DFT results

crystal & symmetry & system & experiment & functional & remark & result \\
\hline
Mg₄AuCu & I422, #97 & neutral Mg-on-Cu antisite (Mg_Cu), 48-atom cell, from the pure elements & - & SOGGA & doubtful: it includes the strain energy of another functional's geometry & energy of formation 0.5 eV \\
KHg2AlS4 & I222 & neutral K vacancy, 32-atom cell & - & DFT (LDA) & - & theoretical maximum gap around the Fermi energy 1.407 eV; theoretical E_gap (HOMO-LUMO) 0.000 eV \\
Y4ScAu5 & P4/mmm & (110) surface, 7.4 Å film & - & HISS & doubtful: it includes the strain energy of another functional's geometry & surface energy per unit area 1.1 J m-2 \\
PdNiSn4 & P21/c & (010) surface, 7.0 Å film & - & r2SCAN+rVV10 & doubtful: the cells may differ in a second way, such as a distortion that only some of them made, so their differences needn't come from the stated change & density of electronic states g(E) within roughly 0.2 eV on either side of the Fermi level 0.280 states/eV per atom \\
TiNb2Sn & F-43m & (110) surface, 9.3 Å film & - & DFT-HSE06 & - & workfunction 4.3 eV \\
CeMo₂CSi₂ & P4/mmm, #123 & Al replacing Si (Al_Si), 1 in 8 & - & DFT-r2SCAN & - & unit-cell parameter a 4.218 angstrom; lattice parameter c 5.365 angstrom; average nearest-neighbor distance at the 5-coordinate dopant site 2.587 angstrom; relative change in volume per atom 0.858 % \\
C40 NbSi2 & P6422 & (11-20) surface, 6.4 Å film & - & DFT-r2SCAN & - & surface energy per unit area 2.1 J m-2 \\
WIrCo₂ & - & film with its surfaces parallel to the (010) planes, about 9 Å thick ({10-10} on the underlying hexagonal axes), with Ru for the outermost Ir & - & DFT-HSE06 & - & net magnetic moment μ 0.9 μ_B/atom \\
MoCoNiSi₃ & Pm, #6 & - & - & WC & - & density of electronic states g(E) within roughly 0.4 eV on either side of the Fermi level 0.512 states/eV per atom \\
Zr₅Ti₄Ir₄(110) & I4/m, #87 & 14.9 Å film & - & DFT-r2SCAN & - & workfunction 3.4 eV \\
NaAcFeH₆ & P3m1, #156 & neutral native H interstitial (Hᵢ), 27-atom cell, from the pure elements & - & DFT-HSE06 & doubtful: it includes the strain energy of another functional's geometry & energy of formation 1.5 eV \\
YFeIn5 & Pmmm & Zr substituting for Y, 1 in 4 & - & DFT-PBEsol & - & density of electronic states g(E) within roughly 0.4 eV on either side of the Fermi level 0.471 states/eV per atom; total spin moment ms of the cell 0.001 μ_B; largest local spin magnetic moment μ_spin 1.749 μ_B \\
silver carbonate & P2₁/m, #11 & Lu replacing Ag (Lu_Ag), 8.33% Lu & undoped Ag2CO3 (monoclinic, P21/m): band gap 2.5 eV & DD-r2SCANH & - & theoretical maximum gap around the Fermi energy 2.086 eV; theoretical E_gap (HOMO-LUMO) 2.086 eV \\
CsTaP₂O₈ & C2/m, #12 & - & - & DFT-PBEsol & - & cell volume per atom 17 Å³/atom \\
Fe₂Ge & - & film with its surfaces parallel to the (10-10) planes, about 11 Å thick, with Pt for the outermost Fe & - & DFT-r2SCAN & - & workfunction 5.0 eV \\
Ni₄Si(110) & I4/m, #87 & 15.3 Å film & - & DFT-HSE06 & - & workfunction 4.3 eV \\
ordered Cd₀.₈Zn₀.₂S₀.₂Se₀.₈ & R3m, #160 & - & - & Stillinger-Weber (force field) & without LO-TO splitting & highest-frequency Γ mode without LO–TO splitting 363 cm-1 \\
ordered PbSe₀.₅Te₀.₅ & I4₁/amd, #141 & neutral Se-on-Pb antisite (Se_Pb), 32-atom cell & - & r2SCAN+rVV10 & doubtful: the moment doesn't fit the electron count, so bands are partly filled on this k-mesh & theoretical E_gap (HOMO-LUMO) 0.000 eV \\
LaScVAsO8 & I-4m2 & - & - & PET-MAD-S 1.6 (machine-learned potential) & - & cell volume per atom 13 Å³/atom \\
Ag₃NbS₄ & P-43m, #215 & - & - & DFT-PBEsol & - & theoretical maximum gap around the Fermi energy 1.655 eV; theoretical E_gap (HOMO-LUMO) 1.655 eV \\
YLuCu2C2 & Fmmm & - & - & PET-OMat-S (machine-learned potential) & - & E_form -0.2 eV/atom \\
elpasolite K₂NaCrF₆(110) & - & 8.8 Å film & - & r2SCAN+rVV10 & - & EA 2.3 eV \\
Hf5Se4 & I4/m & (110) surface, 21.9 Å film & - & HSE12 & - & workfunction 3.4 eV \\
Mn₃Fe₂Co₆Ge & Imm2, #44 & - & - & PET-OMat-S (machine-learned potential) & - & bulk modulus K 169 GPa \\
CrRhPtPd & P4mm, #99 & - & - & HSEsol & - & density of electronic states g(E) within roughly 0.4 eV on either side of the Fermi level 0.512 states/eV per atom; largest local spin magnetic moment μ_spin 2.970 μ_B \\
WNiRu₃ & Cm, #8 & - & - & DFT-r2SCAN & - & E_form 0.1 eV/atom \\
W4Mo5 & I4/mmm & (110) surface, 20.0 Å film & - & SOGGA & - & workfunction 4.6 eV \\
AgNbSe₃ & Cmcm, #63 & - & - & DFT-r2SCAN & - & density of electronic states g(E) within roughly 0.4 eV on either side of the Fermi level 0.122 states/eV per atom \\
ordered Hf₀.₅Ti₁.₅SiC₃ & P3m1, #156 & - & - & r2SCAN+D3(BJ)-ATM & - & theoretical maximum gap around the Fermi energy 1.054 eV; theoretical E_gap (HOMO-LUMO) 1.054 eV \\
LaHg₂ & - & film with its surfaces parallel to the (11-20) planes, about 8 Å thick, with Ga for the outermost Hg & - & DFT (LDA) & - & density of electronic states g(E) within roughly 0.2 eV on either side of the Fermi level 0.902 states/eV per atom \\
LaPtGaN & P4/nmm, #129 & neutral Ga-on-Pt antisite (Ga_Pt), 32-atom cell & - & DFT-PBEsol & - & density of electronic states g(E) within roughly 0.4 eV on either side of the Fermi level 0.331 states/eV per atom \\
antiperovskite MgCo₃C & - & In replacing Mg (In_Mg), 25% In & - & DFT-r2SCAN & - & unit-cell parameter a 3.787 angstrom; average nearest-neighbor distance at the 12-coordinate dopant site 2.686 angstrom; relative change in volume per atom 2.318 % \\